Calculated properties

When the (001) surface plane of LaPdSn2 intermetallic [#63] (6.9 Å thin film) is calculated with PBEsol, the E_vac − EF is 4.06 eV.

We ran PBEsol on Al2SiSe [I-42d] and found that its C33 is 94.99 GPa, its C44 is 39.68 GPa, its Poisson's ratio (Voigt–Reuss–Hill average) is 0.288, its longitudinal sound velocity vl (polycrystalline) is 6.048 km/s, its transverse acoustic velocity vT in polycrystalline form is 3.302 km/s and its Debye temperature from elastic wave velocities is 383.8 K.

We ran HSE06 on the (110) surface plane of NbRuRhAl intermetallic [#99] (4.2 Å thin film) and found that its DOS within ~0.2 eV of EF is 0.552 states/eV per atom.

We ran PET-OMat-S (machine-learned potential) on CaLaPd4Ge2 (calcium lanthanum palladium germanide) [#187] and found that its volume per atom is 20.4 Å³ per atom.